Calculated properties

Formula  Space group  Case  Method  Remark  Result
AuInCr4S8  F-43m, No. 216  neutral V(S) defect (next to 3 Cr and 1 In), 28-atom cell  AM05  -  total spin magnetic moment of the cell 23.97 Bohr magnetons; largest on-site spin moment 3.174 Bohr magnetons
MgGe2O5  C2/c, No. 15  Sb(Ge) defect (4-fold site), 1 in 8  BEEF-vdW  -  total spin magnetic moment of the cell 0.925 Bohr magnetons; largest on-site spin moment 0.169 Bohr magnetons
In4Al3P6As  R3m, No. 160  Ge(In) defect (site 1 of 4), 1 in 12  r2SCAN+D3(BJ)  doubtful: the moment doesn't fit the electron count, so bands are partly filled on this k-mesh  total spin magnetic moment of the cell 0.875 Bohr magnetons; largest on-site spin moment 0.126 Bohr magnetons
NaSrVF6  P312  neutral H interstitial, 27-atom cell  r²SCAN  -  total spin magnetic moment of the cell 7 Bohr magnetons; largest on-site spin moment 2.169 Bohr magnetons
LuScTa2O8  P2, No. 3  Zr(Ta) defect (site 2 of 2), 1 in 4  GGA-PBEsol  doubtful: the moment doesn't fit the electron count, so bands are partly filled on this k-mesh  total spin magnetic moment of the cell 0.838 Bohr magnetons; largest on-site spin moment 0.096 Bohr magnetons
orthorhombic barium disilicide  Pnma, No. 62  Cl(Si) defect (site 1 of 3), 3.12% Cl  r²SCAN  -  total spin magnetic moment of the cell 1 Bohr magnetons; largest on-site spin moment 0.124 Bohr magnetons
α-PbO2-type calcium chloride  -  Bi(Ca) defect, 1 in 8  LMBJ  -  total spin magnetic moment of the cell 1 Bohr magnetons; largest on-site spin moment 0.529 Bohr magnetons
CuBS2  I-42d  Ge substituting for Cu, 1 in 8  r²SCAN  doubtful  total spin magnetic moment of the cell 0.407 Bohr magnetons; largest on-site spin moment 0.102 Bohr magnetons
scandium(III) sulfide (Sc2S3)  C2/c, No. 15  P(S) defect (site 1 of 2), 1 in 30  LDA  -  total spin magnetic moment of the cell 1 Bohr magnetons; largest on-site spin moment 0.273 Bohr magnetons
Rb2TeN2  C2/c, No. 15  Si(N) defect, 1 in 12  GGA-PBEsol  -  total spin magnetic moment of the cell 1 Bohr magnetons; largest on-site spin moment 0.174 Bohr magnetons
SrTaNO2  Pm, No. 6  neutral V(Ta) defect (next to 3 N and 3 O), 30-atom cell  r²SCAN  -  total spin magnetic moment of the cell 0.999 Bohr magnetons; largest on-site spin moment 0.315 Bohr magnetons
Ga6AlN7  R3m  Si substituting for N (site 1 of 7), 4.76% Si  mBEEF  doubtful: the moment doesn't fit the electron count, so bands are partly filled on this k-mesh  total spin magnetic moment of the cell 0.750 Bohr magnetons; largest on-site spin moment 0.147 Bohr magnetons
Na2MgAlF7  Imma  S substituting for F (next to 1 Al), 1 in 28  GGA-PBEsol  -  total spin magnetic moment of the cell 1 Bohr magnetons; largest on-site spin moment 0.607 Bohr magnetons
zincblende zinc oxide  -  Pt(Zn) defect, 1 in 16  r²SCAN  doubtful  total spin magnetic moment of the cell 2.031 Bohr magnetons
rhombohedral LaGaO3  R-3c  Nd substituting for La, 1 in 6  TASK  -  total spin magnetic moment of the cell 3 Bohr magnetons; largest on-site spin moment 2.888 Bohr magnetons
In3Ga4P6As  Cm, No. 8  neutral V(In) defect (site 3 of 3), 28-atom cell  GGA-PBEsol  doubtful: the moment doesn't fit the electron count, so bands are partly filled on this k-mesh  total spin magnetic moment of the cell 0.658 Bohr magnetons; largest on-site spin moment 0.158 Bohr magnetons
In2Ga6P7As  Cm, No. 8  neutral P(Ga) defect (site 4 of 4), 32-atom cell  GGA-PBEsol  -  total spin magnetic moment of the cell 0.099 Bohr magnetons; largest on-site spin moment 0.015 Bohr magnetons
CuGaTi2O6  R3, No. 146  Mn(Cu) defect, 1 in 4  AM05  -  total spin magnetic moment of the cell 4 Bohr magnetons; largest on-site spin moment 4.261 Bohr magnetons
Ga2Al2P3Sb  P3m1  Ge substituting for Al (next to 3 P and 1 Sb), 25% Ge  PBE0  doubtful  total spin magnetic moment of the cell 0.375 Bohr magnetons; largest on-site spin moment 0.075 Bohr magnetons
Mo2SSe2Te  P-6m2, No. 187  P(S) defect, 25% P  LDA  doubtful  total spin magnetic moment of the cell 0.007 Bohr magnetons; largest on-site spin moment 0.001 Bohr magnetons
La2ZnVO6  R-3  Cu substituting for Zn, 1 in 4  r2SCAN+D3(BJ)-ATM  -  total spin magnetic moment of the cell 3 Bohr magnetons; largest on-site spin moment 0.750 Bohr magnetons
scheelite-type lutetium orthovanadate  -  Ge(O) defect, 1 in 16  SCAN  -  total spin magnetic moment of the cell 2 Bohr magnetons
YMnAlS4  Imma, No. 74  Ga(Al) defect, 1 in 4  EV93  not the ground state  total spin magnetic moment of the cell 19.96 Bohr magnetons; largest on-site spin moment 4.366 Bohr magnetons
Cs2SnCl2I2  I4/mmm  neutral Cl vacancy, 35-atom cell  WC  -  total spin magnetic moment of the cell 1 Bohr magnetons; largest on-site spin moment 0.326 Bohr magnetons